First-principles data

| crystal | space group | theory | remark | ΔH_mix relative to V2O5 (P21/m) and Nb2O5 (P21/m) [meV atom⁻¹] |
|---|---|---|---|---|
| NbO5V | No. 11 | r²SCAN+rVV10 | doubtful: it includes the strain energy of another functional's geometry | 36.37 |